Calculations on a slab model of the monoclinic Hf0.5Zr0.5O2 (001) surface (P21/c, free-standing, 6 cation layers) (Hf and Zr in alternate planes, with 2 HF taken up on each face per 27 Å² cell) with one-shot HSE06 on r2SCAN+rVV10 orbitals and geometries (remark: not checked against measurements; sensitive to the arrangement of H) yield an IP − IP_bare (each from the bulk valence band edge and averaged over both faces) of -0.31 eV. With one-shot HSE06 on r2SCAN+rVV10 orbitals and geometries, we obtain for a free-standing ZrO2 slab (parent phase: polar orthorhombic Pca21, orientation: (111), cation layers: 10) (polar axis c, with 1 × (OH⁻ added on the positive face and H⁺ added on the negative face) per 46 Å² cell) (remark: not checked against measurements; sensitive to the arrangement of H) an IP − IP_bare (each from the bulk valence band edge and averaged over both faces) of -0.76 eV.